First-principles data

Formula	Space group	System	Theory	Result
CrS	P63/mmc	on the lattice of CrSe	PBEsol+DMFT	largest long-lived d-shell local moment in the paramagnetic state 4.061 μB; largest instantaneous d-shell magnetic moment 4.176 μB
SrRuP	P4/nmm, #129	ε<sub>biax</sub> = -0.8% in the (001) plane	PBEsol+DMFT	largest long-lived d-shell local moment in the paramagnetic state 0.051 μB; largest instantaneous d-shell magnetic moment 1.418 μB; mass enhancement m*/m 1.058
BaTiS<sub>3</sub>	R-3c, #167	-	PBEsol+DMFT	largest long-lived d-shell local moment in the paramagnetic state 0.050 μB; largest instantaneous d-shell magnetic moment 1.464 μB
Ti<sub>6</sub>PtGa	Pm-3, #200	-	PBEsol+DMFT	largest long-lived d-shell local moment in the paramagnetic state 0.237 μB; largest instantaneous d-shell magnetic moment 1.655 μB; mass enhancement m*/m 1.225
FeIrSi<sub>2</sub>	P4/mmm, #123	-	PBEsol+DMFT	largest long-lived d-shell local moment in the paramagnetic state 0.295 μB; largest instantaneous d-shell magnetic moment 1.634 μB; mass enhancement m*/m 1.401
V3HfCN3	I4mm	-	PBEsol+DMFT	largest long-lived d-shell local moment in the paramagnetic state 0.633 μB; largest instantaneous d-shell magnetic moment 1.837 μB; mass enhancement m*/m 1.863
FePd<sub>7</sub>	Fm-3m, #225	-	PBEsol+DMFT	largest long-lived d-shell local moment in the paramagnetic state 3.183 μB; largest instantaneous d-shell magnetic moment 3.269 μB
Ni<sub>3</sub>Sb	P6<sub>3</sub>/mmc, #194	-	PBEsol+DMFT	largest long-lived d-shell local moment in the paramagnetic state 0.089 μB; largest instantaneous d-shell magnetic moment 0.975 μB; mass enhancement m*/m 1.508